DFT results

crystal & symmetry & functional & remark & bulk/shear modulus ratio & longitudinal speed of sound [km/s] & transverse speed of sound [km/s] & average acoustic velocity [km/s] & Debye temperature [K] & minimum lattice thermal conductivity [W/m-K] \\
\hline
ScMo2B2 & #127 & r²SCAN & metallic, and in good metals electrons carry most of the heat & 1.32 & 7.98 & 4.90 & 5.41 & 705 & 1.9 \\
Ca2LaNi6Zn9 & #191 & r²SCAN & metallic, and in good metals electrons carry most of the heat & 2.43 & 4.69 & 2.42 & 2.71 & 323 & 0.85 \\
Mn5FeCo6 & #65 & r²SCAN & metallic, and in good metals electrons carry most of the heat & 1.81 & 6.61 & 3.73 & 4.15 & 548 & 1.5 \\
Mg(BF4)2 (magnesium fluoroborate) & #12 & r2SCAN+rVV10 & - & 1.04 & 4.58 & 2.97 & 3.26 & 436 & 1.2 \\
Ca2IrZn3 & #166 & r²SCAN & metallic, and in good metals electrons carry most of the heat & 2.27 & 4.34 & 2.29 & 2.56 & 288 & 0.71 \\
Y3CoNi2 & #123 & r²SCAN & metallic, and in good metals electrons carry most of the heat & 1.89 & 4.75 & 2.65 & 2.95 & 327 & 0.78 \\
C6H16Cu2N2O12 & #2 & r2SCAN+rVV10 & - & 2.30 & 4.20 & 2.20 & 2.46 & 357 & 1.1 \\
VNiRuRh & #47 & r²SCAN & metallic, and in good metals electrons carry most of the heat & 1.93 & 6.69 & 3.71 & 4.13 & 528 & 1.4 \\